Within DFT-HSE06, substitutional Re on the Ga site in beta-gallium oxide [C2/m] (charge +2, spin 1, on the Ga site with 6 O at a mean 2.00 Å, about C1 symmetry, nucleus: Ga with 6 O at 1.90 to 2.12 Å, 3.13 Å from the atom with the most spin) (remark: the isotropic part lacks core polarization) is found to have a ⁶⁹Ga isotropic hyperfine coupling of 65.4 MHz and a Ga-69 dipolar hyperfine constant A_dip (A∥ = A_iso + 2A_dip) of 2.22 MHz.
Within DD-PBE0 on HSE06 geometries, substitutional Tc on the Ga site in wurtzite gallium nitride (charge +2, spin 1, about C3v symmetry, nucleus: Ga with 4 N at 1.92 to 2.02 Å, 3.24 Å from the atom with the most spin, mean of 6 alike) (remark: the isotropic part lacks core polarization) is found to have a ⁶⁹Ga isotropic hyperfine coupling of 28.6 MHz and a Ga-69 dipolar hyperfine constant A_dip (A∥ = A_iso + 2A_dip) of 3.19 MHz.